Computed values

aqueous [CdBr(H2O)5]⁺, distorted octahedral, singlet by ωB97M-V/SMD//B3LYP-D4 with no outer waters -> E_HOMO -9.603 eV, E(LUMO) (may correspond to a diffuse state) 0.294 eV, solvation energy ΔE_solv in implicit solvent -355.9 kJ mol⁻¹, electric dipole moment μ (centre-of-mass origin) 13.13 D